Simulation summary

PET-OMat-S (machine-learned potential) run on Ni2TaSi2 (#139) finished: VRH shear modulus G = 68.35 GPa, aggregate Young's modulus Y (VRH) = 183.9 GPa, elastic tensor component C11 = 248.8 GPa, elastic tensor component C12 = 171.0 GPa, elastic tensor component C13 = 168.7 GPa, elastic tensor component C33 = 272.5 GPa
PET-OMAD-S (machine-learned potential) run on Nb2BAs (#194) finished: VRH shear modulus G = 112.5 GPa, aggregate Young's modulus Y (VRH) = 279.6 GPa, elastic tensor component C11 = 283.4 GPa, elastic tensor component C12 = 99.81 GPa, elastic tensor component C13 = 139.1 GPa, elastic tensor component C33 = 316.7 GPa
Hartree-Fock run on WSrCd2O6 (#12) finished: VRH shear modulus G = 48.76 GPa, aggregate Young's modulus Y (VRH) = 128.4 GPa, Poisson's ratio from the Hill-averaged bulk and shear moduli = 0.317, longitudinal sound speed in the polycrystalline material = 5.121 km/s, transverse wave speed cT in a polycrystalline solid = 2.650 km/s
DFT-PBEsol run on AlGaBAs3 (#156) finished: VRH shear modulus G = 50.07 GPa, aggregate Young's modulus Y (VRH) = 124.9 GPa, elastic tensor component C11 = 146.3 GPa, elastic tensor component C12 = 44.80 GPa, elastic tensor component C13 = 42.20 GPa
PET-OMat-S (machine-learned potential) run on GaNi4Ti (#216) finished: VRH shear modulus G = 76.01 GPa, aggregate Young's modulus Y (VRH) = 199.6 GPa, elastic tensor component C11 = 244.9 GPa, elastic tensor component C12 = 144.2 GPa, elastic tensor component C44 = 100.2 GPa, Poisson's ratio from the Hill-averaged bulk and shear moduli = 0.313
PET-OMat-S (machine-learned potential) run on YInSc2N4 (#12) finished: VRH shear modulus G = 107.7 GPa, aggregate Young's modulus Y (VRH) = 267.1 GPa, Poisson's ratio from the Hill-averaged bulk and shear moduli = 0.241, longitudinal sound speed in the polycrystalline material = 7.428 km/s, transverse wave speed cT in a polycrystalline solid = 4.341 km/s, θD from the mean sound velocity = 614.2 K
SevenNet-0 (machine-learned potential) run on WScF6 (#225) finished: VRH shear modulus G = 24.08 GPa, aggregate Young's modulus Y (VRH) = 65.15 GPa, elastic tensor component C11 = 167.9 GPa, elastic tensor component C12 = 26.73 GPa, elastic tensor component C44 = 9.35 GPa, Poisson's ratio from the Hill-averaged bulk and shear moduli = 0.353
PET-OMat-S+D3(BJ) (machine-learned potential) run on HgNaCsSe2 (#119) finished: VRH shear modulus G = 12.38 GPa, aggregate Young's modulus Y (VRH) = 31.19 GPa, elastic tensor component C11 = 46.25 GPa, elastic tensor component C12 = 12.08 GPa, elastic tensor component C13 = 12.91 GPa, elastic tensor component C33 = 29.90 GPa
PET-MAD-S 1.6 (machine-learned potential) run on MoMgSrRaO6 (#216) finished: VRH shear modulus G = 79.39 GPa, aggregate Young's modulus Y (VRH) = 196.5 GPa, elastic tensor component C11 = 213.0 GPa, elastic tensor component C12 = 80.50 GPa, elastic tensor component C44 = 89.59 GPa, Poisson's ratio from the Hill-averaged bulk and shear moduli = 0.237
PET-OMAD-S (machine-learned potential) run on B4CO4 (#82) finished: VRH shear modulus G = 216.8 GPa, aggregate Young's modulus Y (VRH) = 502.8 GPa, elastic tensor component C11 = 465.6 GPa, elastic tensor component C12 = 168.3 GPa, elastic tensor component C13 = 130.7 GPa, elastic tensor component C33 = 429.4 GPa
PET-OMAD-S (machine-learned potential) run on Lu2S2Te (#71) finished: VRH shear modulus G = 20.93 GPa, aggregate Young's modulus Y (VRH) = 54.06 GPa, Poisson's ratio from the Hill-averaged bulk and shear moduli = 0.291, longitudinal sound speed in the polycrystalline material = 3.304 km/s, transverse wave speed cT in a polycrystalline solid = 1.792 km/s, θD from the mean sound velocity = 197.0 K
rVV10 run on GaTlSSe (#186) finished: VRH shear modulus G = 13.44 GPa, aggregate Young's modulus Y (VRH) = 34.88 GPa, elastic tensor component C11 = 60.62 GPa, elastic tensor component C12 = 19.79 GPa, elastic tensor component C13 = 15.80 GPa, elastic tensor component C33 = 40.19 GPa
HSE12s run on GaB3N3As (#156) finished: VRH shear modulus G = 142.9 GPa, aggregate Young's modulus Y (VRH) = 356.9 GPa, elastic tensor component C11 = 400.6 GPa, elastic tensor component C12 = 170.0 GPa, elastic tensor component C13 = 85.26 GPa, elastic tensor component C33 = 672.3 GPa
GFN1-xTB (tight binding) run on SnGe3Si8 (#156) finished: VRH shear modulus G = 35.01 GPa, aggregate Young's modulus Y (VRH) = 91.02 GPa, elastic tensor component C11 = 124.1 GPa, elastic tensor component C12 = 51.18 GPa, elastic tensor component C13 = 46.82 GPa, elastic tensor component C33 = 145.2 GPa
SevenNet-0 (machine-learned potential) run on BaMn2BiAs (I4mm) (remark: not the ground state) finished: VRH shear modulus G = 18.82 GPa, aggregate Young's modulus Y (VRH) = 49.21 GPa, elastic tensor component C11 = 64.02 GPa, elastic tensor component C12 = 26.29 GPa, elastic tensor component C13 = 31.39 GPa, elastic tensor component C33 = 81.18 GPa
PET-OMat-S (machine-learned potential) run on ordered Cd0.4Zn0.6Te (#119) finished: VRH shear modulus G = 18.12 GPa, aggregate Young's modulus Y (VRH) = 47.10 GPa, elastic tensor component C11 = 67.18 GPa, elastic tensor component C12 = 18.04 GPa, elastic tensor component C13 = 31.84 GPa, elastic tensor component C33 = 55.20 GPa
MACE-MPA-0 (machine-learned potential) run on Cu4BaAs2 (#65) finished: VRH shear modulus G = 21.56 GPa, aggregate Young's modulus Y (VRH) = 56.73 GPa, Poisson's ratio from the Hill-averaged bulk and shear moduli = 0.315, longitudinal sound speed in the polycrystalline material = 3.465 km/s, transverse wave speed cT in a polycrystalline solid = 1.799 km/s, θD from the mean sound velocity = 223.6 K
PET-OMAD-S (machine-learned potential) run on BiNbO4 (bismuth niobate) (#141) finished: VRH shear modulus G = 32.18 GPa, aggregate Young's modulus Y (VRH) = 88.46 GPa, elastic tensor component C11 = 199.6 GPa, elastic tensor component C12 = 53.43 GPa, elastic tensor component C13 = 82.77 GPa, elastic tensor component C33 = 229.0 GPa
PET-OMat-S (machine-learned potential) run on Pd2Cu2Zn (I4/mmm) finished: VRH shear modulus G = 46.41 GPa, aggregate Young's modulus Y (VRH) = 125.8 GPa, elastic tensor component C11 = 178.7 GPa, elastic tensor component C12 = 121.9 GPa, elastic tensor component C13 = 136.3 GPa, elastic tensor component C33 = 160.3 GPa
PET-OMAD-S (machine-learned potential) run on AgZn2Al (Pmmn) finished: VRH shear modulus G = 20.30 GPa, aggregate Young's modulus Y (VRH) = 56.46 GPa, Poisson's ratio from the Hill-averaged bulk and shear moduli = 0.391, longitudinal sound speed in the polycrystalline material = 3.936 km/s, transverse wave speed cT in a polycrystalline solid = 1.668 km/s, θD from the mean sound velocity = 227.1 K
PET-OMat-S+D3(BJ) (machine-learned potential) run on ZrPbS3Se (Cmc21) finished: VRH shear modulus G = 18.24 GPa, aggregate Young's modulus Y (VRH) = 45.05 GPa, maximum zone-centre vibrational frequency of the computational cell = 508.4 cm-1, Poisson's ratio from the Hill-averaged bulk and shear moduli = 0.235
hybrid DFT (HSE06) run on AgZrGe2 (#129) finished: VRH shear modulus G = 65.50 GPa, aggregate Young's modulus Y (VRH) = 165.5 GPa, elastic tensor component C11 = 190.4 GPa, elastic tensor component C12 = 107.8 GPa, elastic tensor component C13 = 75.04 GPa, elastic tensor component C33 = 162.3 GPa
DFT-PBEsol run on ordered In0.8Al0.2As0.4Sb0.6 (#44) finished: VRH shear modulus G = 23.79 GPa, aggregate Young's modulus Y (VRH) = 61.51 GPa, Poisson's ratio from the Hill-averaged bulk and shear moduli = 0.293, empirical-model Hv = 3.592 GPa, longitudinal sound speed in the polycrystalline material = 3.874 km/s, transverse wave speed cT in a polycrystalline solid = 2.098 km/s
DFT (LDA) run on γ-cuprous iodide, under 1 GPa pressure finished: VRH shear modulus G = 18.02 GPa, aggregate Young's modulus Y (VRH) = 49.22 GPa, elastic tensor component C11 = 74.78 GPa, elastic tensor component C12 = 54.16 GPa, elastic tensor component C44 = 26.19 GPa [experiment: CuI (sphalerite, F-43m) at ambient pressure: C11 45.1 GPa, C12 30.7 GPa, C44 18.2 GPa]